{"compound": "zirconium germanate (ZrGeO4)", "space_group": "I41/amd, No. 141", "method": "HSE06", "computed band gap [eV]": 6.36}
{"compound": "InPd3Zn2", "space_group": "P4/mmm, No. 123", "system": "-1.2% strain applied along the [100] axis", "method": "PBEsol", "computed band gap [eV]": 0.00}
{"compound": "AuCs3Ge4", "space_group": "Pmmn, No. 59", "method": "HSE06@PBE", "computed band gap [eV]": 1.31}
{"compound": "BiI6KMg", "space_group": "P312, No. 149", "system": "+1.5% (0001) biaxial strain, out-of-plane dimension fixed", "method": "HSE06", "computed band gap [eV]": 3.62}
{"compound": "Cd3Nb", "space_group": "Pm-3m, No. 221", "method": "HSE06", "computed band gap [eV]": 0.00}
{"compound": "TiSe", "space_group": "Pnma", "method": "PBEsol+DMFT", "computed band gap [eV]": 0.00}
{"compound": "SO2", "space_group": "P21", "system": "at 0.5 GPa", "method": "HSE06+D3", "computed band gap [eV]": 4.24}
{"compound": "Au2PdY4Zn", "space_group": "R-3m, No. 166", "system": "+1% strain applied along the [11-20] axis", "method": "HISS", "computed band gap [eV]": 0.00}
{"compound": "O6SnTa2", "space_group": "C2/c, No. 15", "system": "-3% biaxial strain parallel to (010)", "method": "HSE06", "computed band gap [eV]": 2.90}
{"compound": "As3B4GaPSb", "space_group": "P1, No. 1", "system": "+2% biaxial strain parallel to (100)", "method": "HSE06", "computed band gap [eV]": 1.48}
{"compound": "AlFeRu2", "space_group": "Fm-3m, No. 225", "system": "+1.6% biaxial strain parallel to (110)", "method": "TM", "remark": "not the ground state", "computed band gap [eV]": 0.00}
{"compound": "STO (SrTiO3)", "space_group": "R3m, No. 160", "observed": "SrTiO3 (perovskite): band gap 3.2 eV (approximate value)", "method": "GW (G₀W₀@PBE)", "computed band gap [eV]": 3.47}
{"compound": "HIMnO", "space_group": "Pmc21, No. 26", "system": "-3% biaxial strain parallel to (010)", "method": "HSE06", "computed band gap [eV]": 2.22}
{"compound": "SnTi2Te3Se3", "space_group": "P3m1", "method": "HSE06+D3(BJ)", "computed band gap [eV]": 0.00}
{"compound": "GdO2", "space_group": "C2/m, No. 12", "method": "MVS", "computed band gap [eV]": 3.75}
{"compound": "C6H6IN", "space_group": "P21/m", "method": "r2SCAN+D3(BJ)", "computed band gap [eV]": 3.77}